Relaxed structures from a DFT study of an adatom of Ge on free-standing monolayer 2H-MoTe2

They can include metastable forms and reference structures, such as a clean host or a free molecule. Learned potentials proposed many of the starting structures, and made any amorphous part.

A slab (GeMo36Te72, charge -1, net moment 1 μB), relaxed in HSE06:
109
Lattice="21.0747 0 0 -10.5374 18.2512 0 0 0 20" pbc="T T F"
Te 1.764 5.138 6.943
Te 8.721 17.189 6.943
Te 3.517 2.021 7.015
Te 7.022 2.023 7.005
Te 10.536 2.024 7.01
Te 14.043 2.021 6.997
Te 17.559 2.01 6.984
Te -1.747 5.074 6.984
Te 5.253 5.08 7.019
Te 8.773 5.067 7.005
Te 12.292 5.066 7.001
Te 15.817 5.058 7.021
Te -3.514 8.113 6.997
Te -0.006 8.116 7.026
Te 3.511 8.137 7
Te 7.019 8.115 7.002
Te 10.533 8.109 7.01
Te 14.048 8.108 7.001
Te -5.271 11.15 7.011
Te 8.771 11.15 7.003
Te -1.76 11.156 7.002
Te 1.746 11.161 7.003
Te 5.255 11.157 7.01
Te 12.288 11.154 7.006
Te -7.027 14.193 7.005
Te -3.514 14.19 7.007
Te -0.006 14.194 7.012
Te 3.497 14.193 7.003
Te 6.998 14.177 7.001
Te 10.516 14.197 7.02
Te -8.776 17.229 7.015
Te -5.25 17.221 6.991
Te -1.757 17.234 7.007
Te 1.748 17.232 7.002
Te 5.258 17.233 7.027
Te 0.038 2 7.093
Mo 14.025 0.005 8.793
Mo 5.279 3.042 8.791
Mo 8.778 3.039 8.791
Mo 12.299 3.042 8.79
Mo 15.806 3.004 8.786
Mo 19.254 3.074 8.777
Mo 1.839 3.216 8.785
Mo -3.484 6.095 8.786
Mo 0.013 6.063 8.792
Mo 3.481 6.124 8.792
Mo 7.023 6.095 8.791
Mo 10.535 6.075 8.79
Mo 14.042 6.083 8.787
Mo -1.777 9.137 8.793
Mo 1.763 9.145 8.795
Mo 5.266 9.131 8.793
Mo 8.772 9.126 8.791
Mo 12.296 9.124 8.79
Mo 15.805 9.114 8.79
Mo -3.51 12.164 8.794
Mo -0.007 12.163 8.795
Mo 3.494 12.173 8.796
Mo 7.015 12.16 8.794
Mo 10.522 12.156 8.792
Mo 14.046 12.165 8.792
Mo -5.264 15.205 8.794
Mo -1.761 15.207 8.795
Mo 1.752 15.21 8.796
Mo 5.251 15.186 8.795
Mo 8.726 15.209 8.792
Mo 12.295 15.193 8.791
Mo 10.423 18.083 8.785
Mo -6.972 18.216 8.794
Mo -3.51 18.242 8.794
Mo 0 18.243 8.793
Mo 7.046 18.244 8.793
Te 0.036 2.001 10.426
Te 3.516 2.027 10.568
Te 7.022 2.026 10.579
Te 10.537 2.027 10.573
Te 14.047 2.025 10.584
Te 17.569 2.019 10.591
Te -1.749 5.061 10.591
Te 1.762 5.13 10.642
Te 5.254 5.08 10.564
Te 8.774 5.068 10.576
Te 12.294 5.067 10.577
Te 15.817 5.059 10.554
Te -3.516 8.108 10.584
Te -0.007 8.112 10.561
Te 3.512 8.134 10.587
Te 7.021 8.114 10.581
Te 10.535 8.108 10.571
Te 14.048 8.105 10.578
Te -5.273 11.147 10.574
Te 8.773 11.149 10.582
Te -1.762 11.154 10.586
Te 1.746 11.159 10.588
Te 5.256 11.155 10.579
Te 12.287 11.153 10.576
Te -7.029 14.192 10.58
Te -3.515 14.189 10.581
Te -0.006 14.194 10.579
Te 3.498 14.194 10.589
Te 7.001 14.177 10.588
Te 10.517 14.196 10.564
Te -8.782 17.227 10.568
Te -5.251 17.222 10.598
Te -1.757 17.235 10.581
Te 1.749 17.235 10.586
Te 5.26 17.236 10.562
Te 8.728 17.195 10.643
Ge -0.238 2.154 13.057

A slab (GeMo36Te72, charge -1, net moment 3 μB), relaxed in HSE06:
109
Lattice="21.0747 0 0 -10.5374 18.2512 0 0 0 20" pbc="T T F"
Te 0.015 2.103 6.946
Te 6.968 14.146 6.946
Te 3.503 2.04 7.023
Te 7.024 2.026 7.007
Te 10.543 2.026 7.002
Te 14.068 2.018 7.021
Te 17.579 2.032 6.988
Te -1.756 5.077 7.026
Te 1.761 5.101 6.997
Te 5.27 5.074 7.003
Te 8.785 5.068 7.01
Te 12.299 5.067 7.002
Te 15.811 5.072 6.999
Te -3.511 8.116 7.002
Te -0.005 8.122 7.002
Te 3.504 8.117 7.007
Te 7.022 8.109 7.003
Te 10.539 8.114 7.007
Te 14.053 8.109 7.011
Te -5.264 11.15 7.009
Te 5.244 11.134 6.997
Te -1.757 11.154 7.01
Te 1.745 11.153 7.001
Te 8.766 11.156 7.023
Te 12.298 11.153 7.009
Te -6.996 14.179 6.989
Te -3.506 14.194 7.009
Te -0.003 14.193 7.002
Te 3.507 14.192 7.026
Te 10.547 14.189 7.024
Te -8.77 17.233 7.024
Te -5.266 17.235 7.01
Te -1.752 17.236 7.011
Te 1.758 17.233 6.999
Te 5.274 17.221 6.987
Te 8.833 17.208 7.106
Mo 3.531 0.002 8.797
Mo 7.029 -0.001 8.794
Mo 10.549 0.002 8.791
Mo 17.507 0.032 8.78
Mo 0.094 0.185 8.796
Mo -1.738 3.027 8.795
Mo 8.786 3.035 8.791
Mo 12.294 3.042 8.789
Mo 1.734 3.095 8.793
Mo 5.275 3.055 8.792
Mo 15.84 3.053 8.789
Mo 0.014 6.107 8.794
Mo 3.516 6.094 8.792
Mo 7.023 6.085 8.791
Mo 10.546 6.084 8.791
Mo 14.055 6.073 8.791
Mo 17.548 6.098 8.794
Mo -5.26 9.123 8.794
Mo -1.758 9.125 8.795
Mo 1.744 9.133 8.794
Mo 5.262 9.119 8.792
Mo 8.774 9.114 8.792
Mo 12.297 9.124 8.794
Mo 3.499 12.145 8.794
Mo -7.012 12.166 8.796
Mo -3.51 12.166 8.796
Mo 0 12.17 8.795
Mo 6.968 12.161 8.792
Mo 10.545 12.152 8.796
Mo 8.669 15.036 8.796
Mo -8.711 15.169 8.799
Mo -5.26 15.2 8.797
Mo -1.749 15.204 8.794
Mo 1.737 15.215 8.793
Mo 5.291 15.201 8.794
Mo 3.52 18.218 8.788
Te 8.83 17.21 10.427
Te 3.505 2.044 10.565
Te 7.025 2.028 10.578
Te 10.544 2.027 10.578
Te 14.066 2.019 10.558
Te 17.576 2.02 10.592
Te 0.019 2.108 10.646
Te -1.757 5.077 10.563
Te 1.764 5.102 10.589
Te 5.271 5.075 10.581
Te 8.785 5.068 10.572
Te 12.298 5.065 10.578
Te 15.81 5.068 10.584
Te -3.512 8.115 10.587
Te -0.004 8.121 10.587
Te 3.506 8.116 10.578
Te 7.022 8.108 10.58
Te 10.538 8.112 10.577
Te 14.053 8.106 10.575
Te -5.263 11.148 10.582
Te 5.245 11.132 10.588
Te -1.756 11.154 10.58
Te 1.746 11.153 10.587
Te 8.763 11.153 10.564
Te 12.298 11.151 10.582
Te 6.966 14.14 10.645
Te -6.995 14.179 10.607
Te -3.505 14.194 10.582
Te -0.002 14.194 10.587
Te 3.506 14.194 10.563
Te 10.547 14.186 10.574
Te -8.768 17.234 10.574
Te -5.264 17.236 10.582
Te -1.75 17.238 10.575
Te 1.76 17.236 10.584
Te 5.282 17.229 10.592
Ge 8.582 17.35 13.054

A slab (GeMo36Te72, charge -2, net moment 2 μB), relaxed in HSE06:
109
Lattice="21.0747 0 0 -10.5374 18.2512 0 0 0 20" pbc="T T F"
Te 1.769 5.17 6.909
Te -5.222 17.21 6.943
Te 8.7 17.176 6.91
Te 7.018 2.019 6.992
Te 10.538 2.023 6.989
Te 14.048 2.017 6.988
Te 17.566 1.983 7.006
Te -1.716 5.088 7.006
Te 5.26 5.078 6.993
Te 8.778 5.064 6.996
Te 12.304 5.063 6.992
Te 15.835 5.052 7.005
Te -3.505 8.118 6.988
Te 0.005 8.148 6.994
Te 3.516 8.138 7
Te 7.027 8.116 6.986
Te 10.544 8.107 6.989
Te 14.06 8.105 6.992
Te 8.778 11.149 6.987
Te -5.265 11.155 6.989
Te -1.754 11.163 6.989
Te 1.752 11.172 6.984
Te 5.26 11.158 6.985
Te 12.296 11.158 6.996
Te -7.022 14.205 6.992
Te -3.507 14.19 6.994
Te -0.003 14.197 6.988
Te 3.495 14.189 6.984
Te 7.004 14.178 7.001
Te 10.525 14.198 6.993
Te -1.749 17.235 6.994
Te 1.749 17.23 6.989
Te 5.239 17.214 6.994
Te 0.034 2.008 7.087
Te 3.483 2.027 7.051
Te -8.796 17.263 7.052
Mo 8.783 3.028 8.774
Mo 12.293 3.033 8.776
Mo 15.796 3.01 8.778
Mo 5.294 3.062 8.776
Mo 19.266 3.072 8.782
Mo 1.778 3.297 8.782
Mo -3.49 6.108 8.778
Mo 0.077 6.14 8.784
Mo 3.496 6.107 8.778
Mo 7.02 6.096 8.773
Mo 10.544 6.08 8.773
Mo 14.062 6.076 8.775
Mo -5.262 9.13 8.776
Mo -1.762 9.146 8.779
Mo 5.281 9.143 8.775
Mo 8.786 9.122 8.773
Mo 12.299 9.121 8.773
Mo 1.755 9.168 8.779
Mo 7.015 12.147 8.775
Mo -7.012 12.172 8.775
Mo -3.508 12.164 8.777
Mo 0.001 12.177 8.778
Mo 3.502 12.173 8.777
Mo 10.524 12.165 8.774
Mo -5.25 15.216 8.778
Mo -1.75 15.205 8.778
Mo 1.748 15.203 8.778
Mo 5.232 15.188 8.779
Mo 8.752 15.211 8.779
Mo 12.288 15.177 8.776
Mo 10.327 18.105 8.782
Mo -6.89 18.173 8.785
Mo -3.509 18.231 8.778
Mo 0.005 18.248 8.777
Mo 3.491 18.245 8.779
Mo 7.014 18.155 8.784
Te 0.041 2.004 10.438
Te 3.493 2.034 10.515
Te 15.832 5.054 10.549
Te -8.797 17.251 10.515
Te 7.02 2.022 10.56
Te 10.537 2.025 10.563
Te 14.046 2.019 10.568
Te 17.562 1.986 10.56
Te -1.72 5.091 10.56
Te 5.264 5.079 10.56
Te 8.778 5.066 10.551
Te 12.303 5.065 10.557
Te -3.507 8.119 10.568
Te 3.519 8.139 10.555
Te 7.029 8.115 10.561
Te 10.543 8.108 10.557
Te 14.058 8.105 10.557
Te 0.005 8.152 10.568
Te 8.78 11.147 10.561
Te -5.267 11.155 10.563
Te -1.755 11.164 10.567
Te 1.753 11.173 10.572
Te 5.262 11.157 10.566
Te 12.295 11.157 10.551
Te -7.023 14.202 10.56
Te -3.507 14.189 10.561
Te -0.004 14.197 10.568
Te 3.494 14.188 10.572
Te 7.004 14.175 10.555
Te 10.526 14.194 10.56
Te -5.217 17.207 10.619
Te -1.748 17.235 10.561
Te 1.747 17.23 10.567
Te 5.236 17.212 10.568
Te 1.77 5.169 10.658
Te 8.702 17.175 10.658
Ge -0.082 2.075 13.091

A slab (GeMo36Te72, charge -2, net moment 4 μB), relaxed in HSE06:
109
Lattice="21.0747 0 0 -10.5374 18.2512 0 0 0 20" pbc="T T F"
Te 7.033 2.032 7.026
Te 10.545 2.027 7.007
Te 14.055 2.022 7.006
Te 17.577 1.998 7.033
Te 3.539 2.093 6.979
Te -1.749 5.057 7.006
Te 1.759 5.102 6.994
Te 5.271 5.097 7.009
Te 8.784 5.077 7.007
Te 12.3 5.073 7.012
Te 15.815 5.063 7.011
Te -3.517 8.11 7.01
Te -0.006 8.11 7.007
Te 3.506 8.124 6.999
Te 7.016 8.118 7.005
Te 10.535 8.119 7.006
Te 14.048 8.123 7.012
Te -1.76 11.149 7.007
Te 1.748 11.149 7.002
Te 5.249 11.148 6.997
Te 8.752 11.138 7.002
Te -5.276 11.166 7.007
Te 12.276 11.181 7.034
Te -3.484 14.182 6.995
Te 0.007 14.184 7
Te 3.498 14.181 6.997
Te 6.997 14.179 7.033
Te 10.456 14.16 6.951
Te -5.198 17.227 6.979
Te -1.732 17.225 7.009
Te 1.757 17.227 7.005
Te 5.241 17.219 7.001
Te 8.71 17.184 6.951
Te 0.037 2.005 7.055
Te -7.026 14.239 7.056
Te -8.745 17.258 7.165
Mo 3.745 0.132 8.812
Mo 12.302 3.039 8.791
Mo 15.804 3.032 8.794
Mo -1.746 3.051 8.8
Mo 1.819 3.122 8.804
Mo 5.279 3.088 8.798
Mo 8.8 3.053 8.792
Mo -3.504 6.079 8.794
Mo -0.002 6.089 8.794
Mo 3.505 6.117 8.793
Mo 7.029 6.102 8.791
Mo 10.539 6.093 8.791
Mo 14.059 6.089 8.792
Mo -5.268 9.135 8.794
Mo -1.759 9.124 8.791
Mo 1.752 9.129 8.79
Mo 5.255 9.134 8.79
Mo 8.771 9.122 8.793
Mo 12.284 9.129 8.794
Mo 6.995 12.132 8.796
Mo -7.012 12.172 8.801
Mo -3.509 12.163 8.795
Mo 0.001 12.162 8.79
Mo 3.501 12.161 8.791
Mo 10.466 12.175 8.799
Mo 12.134 15.049 8.809
Mo -5.167 15.225 8.805
Mo -1.731 15.186 8.794
Mo 1.757 15.193 8.791
Mo 5.223 15.201 8.796
Mo 8.764 15.199 8.807
Mo -3.468 18.237 8.798
Mo 0.018 18.246 8.792
Mo 3.504 18.244 8.793
Mo 6.996 18.186 8.799
Mo 10.319 18.194 8.809
Te -8.74 17.261 10.394
Te 0.034 2.012 10.559
Te 7.038 2.035 10.565
Te 10.546 2.027 10.576
Te 14.052 2.023 10.579
Te 17.571 2.001 10.563
Te 3.545 2.107 10.633
Te -1.75 5.063 10.586
Te 1.76 5.11 10.601
Te 5.273 5.102 10.58
Te 8.785 5.077 10.576
Te 12.299 5.073 10.571
Te 15.813 5.063 10.576
Te -3.515 8.11 10.575
Te -0.005 8.114 10.576
Te 3.506 8.127 10.583
Te 7.015 8.117 10.578
Te 10.534 8.116 10.58
Te 14.048 8.121 10.576
Te -1.756 11.148 10.577
Te 1.748 11.148 10.578
Te 5.245 11.145 10.588
Te 8.749 11.133 10.591
Te -5.272 11.162 10.587
Te 12.275 11.175 10.564
Te -7.022 14.233 10.559
Te -3.475 14.178 10.601
Te 0.01 14.182 10.583
Te 3.493 14.179 10.588
Te 6.989 14.174 10.567
Te -5.183 17.226 10.634
Te -1.725 17.225 10.58
Te 1.757 17.226 10.578
Te 5.235 17.22 10.59
Te 10.453 14.151 10.663
Te 8.7 17.187 10.663
Ge -8.839 17.203 13.049

A slab (GeMo36Te72, charge +2), relaxed in rev-vdW-DF2:
109
Lattice="21.2289 0 0 -10.6145 18.3848 0 0 0 20" pbc="T T F"
Te 0.008 2.017 7.416
Te 3.543 2.037 7.387
Te 7.079 2.045 7.362
Te 10.611 2.045 7.361
Te 14.148 2.037 7.386
Te 17.683 2.017 7.415
Te -1.769 5.082 7.393
Te 1.772 5.102 7.37
Te 5.311 5.104 7.366
Te 8.845 5.103 7.361
Te 12.38 5.105 7.365
Te 15.919 5.103 7.37
Te -3.542 8.169 7.374
Te 0.003 8.169 7.374
Te 3.544 8.17 7.369
Te 7.084 8.169 7.385
Te 10.607 8.17 7.386
Te 14.147 8.171 7.37
Te -5.329 11.248 7.394
Te -1.77 11.239 7.374
Te 1.79 11.247 7.391
Te 5.334 11.241 7.415
Te 8.846 11.229 7.407
Te 12.357 11.241 7.416
Te -7.094 14.319 7.416
Te -3.541 14.304 7.37
Te 0.002 14.304 7.369
Te 3.557 14.319 7.415
Te -8.84 17.366 7.408
Te -5.31 17.371 7.387
Te -1.77 17.368 7.366
Te 1.771 17.371 7.385
Te 5.302 17.366 7.407
Te 7.114 14.321 7.543
Te 10.577 14.321 7.545
Te 8.845 17.32 7.546
Mo 3.542 0.002 9.22
Mo 7.083 0.01 9.183
Mo 10.608 0.01 9.182
Mo 14.148 0.002 9.218
Mo 19.46 3.037 9.22
Mo 1.785 3.074 9.2
Mo 5.319 3.065 9.183
Mo 8.845 3.064 9.177
Mo 12.372 3.065 9.182
Mo 15.907 3.074 9.199
Mo 0.008 6.122 9.187
Mo 3.542 6.126 9.181
Mo 7.081 6.118 9.182
Mo 10.61 6.117 9.182
Mo 14.148 6.126 9.181
Mo 17.683 6.123 9.187
Mo -1.769 9.192 9.182
Mo 1.778 9.189 9.186
Mo 5.307 9.173 9.199
Mo 8.845 9.187 9.219
Mo 12.385 9.174 9.2
Mo 15.913 9.189 9.187
Mo -3.54 12.267 9.187
Mo 0.002 12.266 9.186
Mo 3.56 12.269 9.218
Mo 14.129 12.27 9.22
Mo -5.29 15.329 9.2
Mo -1.769 15.325 9.181
Mo 1.752 15.33 9.198
Mo 7.115 12.198 9.265
Mo 10.576 12.197 9.265
Mo -8.813 15.384 9.266
Mo 5.276 15.384 9.265
Mo -10.544 18.381 9.266
Mo 7.005 18.382 9.265
Mo 8.844 15.319 9.425
Te 7.086 2.049 10.997
Te 10.605 2.048 10.997
Te 0.038 2.092 11.037
Te 3.565 2.066 11.011
Te 14.126 2.065 11.009
Te 17.652 2.092 11.037
Te -1.769 5.115 11.002
Te 1.78 5.122 11.005
Te 5.312 5.105 10.995
Te 8.846 5.096 10.997
Te 12.379 5.104 10.995
Te 15.911 5.122 11.005
Te 7.069 8.136 11.01
Te 10.621 8.136 11.01
Te -3.537 8.172 10.995
Te -0.001 8.172 10.995
Te 3.53 8.154 11.004
Te 14.161 8.154 11.005
Te -5.3 11.231 11.002
Te -1.769 11.234 10.995
Te 1.762 11.231 11.002
Te 5.283 11.177 11.034
Te 12.407 11.177 11.037
Te -7.014 14.308 11.037
Te -3.519 14.301 11.006
Te -0.018 14.301 11.004
Te 3.476 14.307 11.034
Te -5.274 17.375 11.011
Te -1.769 17.368 10.995
Te 1.736 17.375 11.01
Te 8.845 11.158 11.098
Te 6.911 14.204 11.088
Te 10.777 14.205 11.086
Te -8.779 17.402 11.099
Te 5.24 17.402 11.098
Te 8.845 17.551 11.085
Ge 8.846 15.321 12.639

A slab (GeMo36Te72, charge +1, net moment 1 μB), relaxed in rev-vdW-DF2:
109
Lattice="21.2289 0 0 -10.6145 18.3848 0 0 0 20" pbc="T T F"
Te 7.074 2.042 7.323
Te 10.618 2.045 7.311
Te 14.162 2.05 7.342
Te 1.77 5.096 7.345
Te 5.306 5.105 7.322
Te 8.848 5.108 7.311
Te 12.386 5.109 7.314
Te 15.924 5.1 7.345
Te -3.54 8.164 7.332
Te -0.004 8.151 7.342
Te 3.537 8.169 7.32
Te 7.081 8.172 7.31
Te 10.618 8.171 7.314
Te 14.153 8.171 7.328
Te -5.314 11.237 7.332
Te -1.774 11.232 7.33
Te 1.769 11.233 7.32
Te 5.31 11.234 7.315
Te 8.856 11.239 7.341
Te 12.379 11.24 7.345
Te -3.558 14.305 7.343
Te -0.002 14.3 7.32
Te 3.555 14.309 7.341
Te -5.317 17.369 7.347
Te -1.772 17.364 7.321
Te 1.77 17.366 7.315
Te 3.532 2.038 7.366
Te 17.694 2.05 7.36
Te -1.772 5.078 7.384
Te -7.103 14.312 7.384
Te 7.094 14.299 7.352
Te 10.623 14.298 7.361
Te 5.317 17.379 7.354
Te -0.004 2.001 7.482
Te -8.886 17.382 7.481
Te 8.875 17.38 7.504
Mo 7.084 0.002 9.141
Mo 10.616 0.005 9.125
Mo 14.135 0 9.145
Mo 5.322 3.072 9.148
Mo 8.851 3.065 9.123
Mo 12.376 3.072 9.131
Mo 3.545 6.134 9.141
Mo 7.08 6.132 9.123
Mo 10.616 6.129 9.124
Mo 14.144 6.126 9.139
Mo -5.307 9.192 9.141
Mo -1.774 9.189 9.143
Mo 1.771 9.192 9.135
Mo 5.313 9.191 9.125
Mo 8.849 9.181 9.131
Mo 12.378 9.186 9.139
Mo 3.543 12.248 9.132
Mo 7.067 12.24 9.145
Mo -3.544 12.254 9.143
Mo 0.002 12.258 9.132
Mo -1.768 15.323 9.135
Mo 1.765 15.329 9.132
Mo 3.583 0.008 9.197
Mo 17.632 0.066 9.207
Mo 19.411 3.046 9.228
Mo 1.801 3.1 9.195
Mo 15.926 3.066 9.173
Mo 0.012 6.116 9.171
Mo 17.676 6.137 9.161
Mo 14.153 12.24 9.161
Mo 10.618 12.258 9.172
Mo 8.871 15.235 9.205
Mo -5.313 15.337 9.171
Mo 5.326 15.331 9.163
Mo 12.346 15.289 9.227
Mo 0.015 0.01 9.369
Te 10.611 2.046 10.939
Te 7.1 2.051 10.948
Te 5.327 5.124 10.948
Te 8.849 5.109 10.933
Te 12.372 5.109 10.946
Te 3.548 8.182 10.944
Te 7.078 8.166 10.939
Te 10.611 8.159 10.945
Te 14.148 8.168 10.948
Te -1.764 11.238 10.948
Te 1.769 11.236 10.944
Te 5.297 11.216 10.949
Te 0.001 14.298 10.944
Te 3.528 14.293 10.943
Te -1.755 17.366 10.944
Te 1.748 17.363 10.95
Te 14.122 2.048 10.955
Te 3.588 2.072 10.992
Te -1.792 5.149 10.988
Te 15.9 5.123 10.968
Te 1.803 5.159 10.993
Te -3.544 8.185 10.963
Te 0.003 8.183 10.956
Te -5.298 11.224 10.962
Te 8.835 11.205 10.955
Te 12.387 11.207 10.968
Te 7.044 14.24 10.984
Te 10.612 14.24 11.049
Te -7.052 14.259 10.989
Te -3.526 14.296 10.957
Te 8.685 17.269 10.996
Te -5.247 17.366 10.994
Te 5.241 17.364 10.984
Te 17.639 2.07 11.052
Te 0.015 2.204 11.066
Te -8.703 17.297 11.069
Ge 10.436 18.304 12.69

A slab (GeMo36Te72, net moment 2 μB), relaxed in rev-vdW-DF2:
109
Lattice="21.2289 0 0 -10.6145 18.3848 0 0 0 20" pbc="T T F"
Te 3.537 2.042 6.934
Te 7.077 2.042 6.926
Te 10.613 2.042 6.926
Te 14.153 2.042 6.933
Te 0.004 2.056 6.907
Te 17.687 2.056 6.906
Te -1.769 5.104 6.939
Te 1.77 5.111 6.926
Te 5.307 5.108 6.927
Te 8.845 5.107 6.931
Te 12.383 5.108 6.926
Te 15.92 5.111 6.925
Te -3.538 8.171 6.93
Te -0.001 8.172 6.931
Te 3.537 8.172 6.934
Te 7.076 8.17 6.928
Te 10.615 8.17 6.927
Te 14.153 8.172 6.933
Te -5.307 11.235 6.93
Te -1.769 11.235 6.936
Te 1.768 11.235 6.931
Te 5.304 11.232 6.927
Te 8.845 11.236 6.936
Te 12.386 11.232 6.926
Te -7.079 14.3 6.939
Te -3.538 14.298 6.93
Te -0.001 14.298 6.93
Te 3.54 14.3 6.939
Te 7.067 14.289 6.908
Te 10.623 14.289 6.908
Te -8.832 17.36 6.907
Te -5.303 17.362 6.925
Te -1.77 17.362 6.933
Te 1.764 17.362 6.925
Te 5.293 17.36 6.906
Te 8.845 17.364 6.957
Mo 0.054 0.031 8.72
Mo 7.074 0.002 8.739
Mo 10.616 0.002 8.738
Mo 17.636 0.031 8.72
Mo 19.46 3.043 8.736
Mo 1.758 3.07 8.735
Mo 5.312 3.067 8.737
Mo 8.845 3.061 8.738
Mo 12.378 3.066 8.736
Mo 15.932 3.07 8.734
Mo 0.007 6.13 8.741
Mo 3.539 6.125 8.74
Mo 7.074 6.129 8.738
Mo 10.617 6.129 8.738
Mo 14.152 6.125 8.739
Mo 17.684 6.13 8.74
Mo -5.304 9.194 8.742
Mo -1.769 9.189 8.743
Mo 1.766 9.194 8.742
Mo 5.31 9.193 8.74
Mo 8.845 9.187 8.738
Mo 12.38 9.193 8.74
Mo 3.54 12.249 8.741
Mo 14.15 12.249 8.741
Mo -3.541 12.258 8.742
Mo 0.003 12.258 8.743
Mo 7.065 12.263 8.737
Mo 10.625 12.263 8.736
Mo -5.303 15.325 8.74
Mo -1.769 15.317 8.741
Mo 1.763 15.325 8.74
Mo 5.325 15.331 8.736
Mo 8.845 15.258 8.72
Mo 12.365 15.331 8.736
Mo -7.077 18.372 8.735
Mo 3.538 18.372 8.734
Te 8.845 17.364 10.444
Te 3.536 2.042 10.538
Te 7.076 2.043 10.549
Te 10.614 2.043 10.549
Te 14.153 2.042 10.538
Te -1.769 5.098 10.54
Te 5.308 5.106 10.55
Te 8.845 5.106 10.545
Te 12.383 5.106 10.549
Te 3.539 8.17 10.548
Te 14.152 8.17 10.547
Te -1.77 11.235 10.55
Te 8.845 11.237 10.54
Te -7.084 14.303 10.54
Te 3.545 14.304 10.54
Te -1.769 17.364 10.546
Te 0.004 2.044 10.558
Te 17.686 2.044 10.557
Te 1.771 5.106 10.552
Te 15.919 5.106 10.551
Te -3.539 8.169 10.553
Te 0 8.17 10.554
Te 7.077 8.17 10.551
Te 10.614 8.17 10.55
Te -5.309 11.235 10.553
Te 1.77 11.236 10.553
Te 5.308 11.233 10.552
Te 12.382 11.233 10.552
Te -3.54 14.3 10.553
Te 0.001 14.3 10.553
Te 7.077 14.296 10.558
Te 10.613 14.295 10.558
Te -8.843 17.367 10.558
Te -5.307 17.365 10.551
Te 1.768 17.365 10.551
Te 5.304 17.367 10.557
Ge 8.848 17.363 13.094

A slab (GeMo36Te72, charge -1, net moment 3 μB), relaxed in rev-vdW-DF2:
109
Lattice="21.2289 0 0 -10.6145 18.3848 0 0 0 20" pbc="T T F"
Te 3.551 2.04 6.913
Te 7.08 2.043 6.931
Te 10.614 2.042 6.937
Te 14.147 2.042 6.931
Te 17.676 2.04 6.913
Te -1.774 5.121 6.913
Te 1.772 5.121 6.913
Te 5.305 5.107 6.94
Te 8.845 5.107 6.931
Te 12.382 5.107 6.931
Te 15.922 5.107 6.939
Te -3.54 8.176 6.931
Te -0.001 8.169 6.944
Te 3.539 8.176 6.931
Te 7.076 8.173 6.931
Te 10.614 8.172 6.935
Te 14.152 8.173 6.931
Te -5.307 11.237 6.937
Te -1.769 11.237 6.935
Te 1.768 11.237 6.935
Te 5.305 11.237 6.937
Te 8.844 11.236 6.931
Te 12.383 11.236 6.931
Te -7.074 14.297 6.931
Te -3.538 14.3 6.935
Te -0.001 14.3 6.94
Te 3.537 14.3 6.935
Te 7.072 14.297 6.931
Te 10.614 14.301 6.94
Te -8.837 17.354 6.913
Te -5.311 17.366 6.944
Te -1.769 17.363 6.935
Te 1.768 17.363 6.935
Te 5.309 17.366 6.945
Te 8.835 17.354 6.913
Te -0.001 2.044 6.971
Mo 3.519 0.011 8.739
Mo 7.081 0.005 8.742
Mo 14.147 0.005 8.743
Mo 17.709 0.012 8.739
Mo 1.827 3.099 8.726
Mo 5.306 3.053 8.738
Mo 8.844 3.067 8.741
Mo 12.384 3.067 8.741
Mo 15.921 3.053 8.738
Mo 19.4 3.099 8.726
Mo -3.529 6.135 8.738
Mo -0.001 6.108 8.739
Mo 3.527 6.135 8.738
Mo 7.08 6.132 8.739
Mo 10.614 6.126 8.739
Mo 14.147 6.132 8.739
Mo -1.776 9.196 8.742
Mo 1.774 9.196 8.742
Mo 5.308 9.191 8.741
Mo 8.842 9.195 8.739
Mo 12.385 9.195 8.739
Mo 15.919 9.191 8.741
Mo -3.535 12.259 8.743
Mo -0.001 12.254 8.744
Mo 3.534 12.259 8.743
Mo 7.078 12.257 8.741
Mo 10.614 12.252 8.739
Mo 14.149 12.257 8.741
Mo -8.836 15.327 8.738
Mo -5.309 15.315 8.742
Mo -1.773 15.323 8.744
Mo 1.772 15.323 8.744
Mo 5.307 15.315 8.743
Mo 8.834 15.327 8.738
Mo 10.614 18.317 8.726
Mo -0.001 18.382 8.743
Te -0.001 2.044 10.438
Te 10.614 2.044 10.546
Te 5.306 5.107 10.538
Te 8.845 5.109 10.548
Te 12.383 5.109 10.548
Te 15.922 5.107 10.538
Te -0.001 8.164 10.54
Te 7.077 8.171 10.548
Te 10.614 8.172 10.544
Te 14.151 8.171 10.548
Te -5.309 11.236 10.546
Te 5.307 11.236 10.546
Te 8.846 11.235 10.548
Te 12.382 11.235 10.549
Te -0.001 14.3 10.548
Te 10.614 14.301 10.538
Te -5.315 17.368 10.54
Te 5.313 17.368 10.54
Te 3.543 2.046 10.559
Te 7.077 2.045 10.55
Te 14.15 2.045 10.55
Te 17.684 2.046 10.56
Te -1.775 5.111 10.56
Te 1.773 5.111 10.559
Te -3.541 8.173 10.55
Te 3.54 8.173 10.55
Te -1.77 11.235 10.552
Te 1.768 11.235 10.552
Te -7.078 14.298 10.55
Te -3.54 14.3 10.552
Te 3.538 14.3 10.552
Te 7.076 14.298 10.551
Te -8.846 17.358 10.56
Te -1.77 17.365 10.552
Te 1.769 17.365 10.552
Te 8.844 17.358 10.56
Ge 0.01 2.048 13.087
